First-principles data

According to HSE06, O on N's site with added H near the interface of pseudomorphic Al0.25Ga0.75N on GaN(0001) (3.4 Å into the Al0.25Ga0.75N from interface 1, the Ga face, (0001), of GaN against Al0.25Ga0.75N) (remark: one site in one model; a metastable level; this method missed its lab check) has a transition level above valence band of GaN (+1/0) of 1.52 eV.